Q: What does HSE06 on r2SCAN geometries give for an O atom (bonded to 2 In and 1 Zn; 2.96 Å from the defect) at an O vacancy (charge +2; the missing O was bonded to 2 In and 1 Ga; nearest metals Ga at 2.0 Å, In at 2.4 Å, Zn at 2.8 Å, Ga at 2.8 Å and In at 2.8 Å) in a-InGaZnO₄ at a low density of 4.75 g/cm³ (remark: such values missed their lab check; a learned potential made the glass; includes a lasting rearrangement of the glass)?
A: The electric quadrupole coupling constant C_Q of the O-17 nucleus is 4.66 MHz.